Calculated properties

formula  system  method  remark  charge state with minimum formation energy at the Si0.5Ge0.5 VBM [e]  lowest-energy charge state with the Fermi level at the Si0.5Ge0.5 CBM [e]
interstitial H near the interface of SiO2 on Si0.5Ge0.5(001) strained to Si  distance to interface 2 = 0.9 Å, in a-SiO2, CN(O) = 1 at q = +1, CN(Si) = 1 at q = -1  DFT-HSE06  one site in one model; shallow levels aren't counted; its rebonding leaves an atom further out short of a bond  1  -1
near-interface Si vacancy in a pseudomorphic Si0.5Ge0.5/Si(001) heterostructure  located in Si, interface 1 at a distance of 3.4 Å  TASK  one site in one model; shallow levels aren't counted; the defect moves or rebonds away from this site  0.00  -2